1. alpha-alumina (space group R-3c), Cu at an interstitial site, charge 0, spin 1/2, about C1 symmetry, nucleus: Cu with 6 O at 2.01 to 2.35 Å and 2 Al at 2.12 to 2.28 Å, part of the defect, 2.12 Å from the atom with the most spin: PBEsol on HSE06 geometries (remark: not checked against measurements; this charge is never the stable one) e²Qq/h for ⁶³Cu -10.4 MHz